Si(100)-(2×1), with one H on each dimer atom, after adding 5.1 HCl per nm², one impact of a neutral 25 eV Ar atom, polar angle 0°, aim 0.1 Å from highest Si, trajectory clearing Cl at 1.1 Å above the top by 1.65 Å and Si at the top by 0.10 Å, T_slab = 0 K
functional: DFT-r2SCAN
remark: not checked against measurements; one trajectory, not a mean
lasting energy change (of the relaxed slab and whatever left it, at rest, over the untouched slab and the free projectile): 5.56 eV